Calculated properties

1. α-cristobalite SiO₂(101) with a single-silanol density of 4.9 nm⁻², band of the Si-O stretch of OH bonded to La and Si (mixed with the Si-O stretch of OH bonded to Si; the lower in wavenumber of 2 such; one mode per cell) at the reacting site after the step La-O-H* + HfCl4 → La-O-HfCl3* + HCl (earlier: LaCp3 binds at O-H and loses Cp as CpH, then H2O replaces the grafted group's Cp with OH, releasing CpH (twice)), 1.6 nm² supercell: rev-vdW-DF2 (remark: such values missed their lab check in r2SCAN+rVV10; the product may have lower forms) harmonic wavenumber 855 cm-1